DFT results

HSE12 run on SrMg4 (space group I4/m) finished: calculated band gap = 0.00 eV
MN12-L run on AlBa2NbO6 (space group No. 225), at 3 GPa finished: calculated band gap = 3.76 eV
DFT-HSE06 run on Br4CsGeRb (space group No. 107), +1% biaxial strain in the (110) plane finished: calculated band gap = 1.71 eV
HSEsol run on BMn2 (space group No. 140) finished: calculated band gap = 0.00 eV [measured: BMn2 (phase not stated): band gap = 0 eV (a metal, no gap)]
DFT-PBEsol run on Cu4Mo (space group No. 139) finished: calculated band gap = 0.00 eV
LDA+SOC run on HfIN (space group No. 129), on the lattice of ThNI finished: calculated band gap = 0.53 eV
HSE06+D3 run on CaIMgSb (space group No. 166) finished: calculated band gap = 2.09 eV
evGW0@r²SCAN run on CaO6V2 (space group No. 12) finished: calculated band gap = 5.76 eV
DD-r²SCANH run on BeCd3Te4 (space group No. 25) finished: calculated band gap = 2.22 eV
DFT-PBEsol run on Cd2O6SbY (space group No. 146), +0.75% shear strain between [0001] and [11-20] finished: calculated band gap = 1.86 eV
GFN1-xTB (tight binding) run on Ge2Si (space group I41/amd), +1% biaxial strain in the (110) plane finished: calculated band gap = 0.23 eV
PBEsol+D3(BJ) run on Ag2CdGeS4 (space group No. 82) finished: calculated band gap = 0.73 eV [measured: Ag2CdGeS4 (orthorhombic): band gap = 2.32 eV]
DFT-HSE06 run on ordered PtGe0.5Si0.5 (space group No. 8), on the lattice of Sn2GeSi finished: calculated band gap = 0.00 eV
HISS+SOC run on N3Ta2Ti (space group No. 38) finished: calculated band gap = 0.00 eV
revTPSS run on C2GaSZr4 (space group No. 187) finished: calculated band gap = 0.00 eV
DFT (LDA) run on CH5NO2 (space group No. 7), at 2 GPa finished: calculated band gap = 3.92 eV
GW (G₀W₀@r²SCAN) run on PbZrF6 (space group Fm-3m) finished: calculated band gap = 9.30 eV
DFT-r2SCAN run on Au2Ge2BiSb (space group Pm), +1% uniaxial strain along [001] finished: calculated band gap = 0.00 eV
DFT (LDA) run on AlIn3NP3 (space group No. 8), +5.4% shear strain between [001] and [010] finished: calculated band gap = 0.00 eV
DFT-HSE06 run on AlLuO6W (space group No. 149) finished: calculated band gap = 4.48 eV
DD-PBE0 run on Br3Fr2I2Na3 (space group No. 12) finished: calculated band gap = 5.99 eV
DFT-HSE06 run on C2CdGaV4 (space group No. 187) finished: calculated band gap = 0.00 eV
DFT-HSE06 run on Cu2LaO4Sc (space group No. 164) finished: calculated band gap = 3.58 eV
rev-vdW-DF2 run on Cu2ZnPd (space group Fm-3m) finished: calculated band gap = 0.00 eV